| crystal | space group | theory | ΔH$_{f}$ [eV atom⁻¹] |
|---|---|---|---|
| MgNiGe2O6 | C2/c | r²SCAN+U | -2.05 |
| Zn$_{2}$Ni$_{3}$B | C2/m, no. 12 | r²SCAN | -0.28 |
| In$_{5}$La$_{3}$S$_{12}$ | Ia$\bar{3}$d, no. 230 | r²SCAN+rVV10 | -1.44 |
| TiMnNaS$_{4}$ | P2/m, no. 10 | r²SCAN | -1.28 |
| Rb2HgNp2Se6 | C2/m | r²SCAN+rVV10 | -1.30 |
| Sc5Sn2Ge2 | Cmce | r²SCAN | -0.83 |
| Zn$_{2}$Au$_{3}$Mn | P4/mmm, no. 123 | r²SCAN | -0.26 |
| UScRb$_{2}$Se$_{4}$ | P2/m, no. 10 | r²SCAN+rVV10 | -1.72 |
| Fe4CuZn4 | I4/mmm | r²SCAN | -0.02 |
| Fe$_{7}$Ge$_{4}$ | P$\bar{6}$m2, no. 187 | r²SCAN | 0.04 |
| RbCsGeTe$_{3}$ | C2/m, no. 12 | r²SCAN+rVV10 | -0.78 |
| Ni$_{7}$Co$_{3}$ | Amm2, no. 38 | r²SCAN | 0.00 |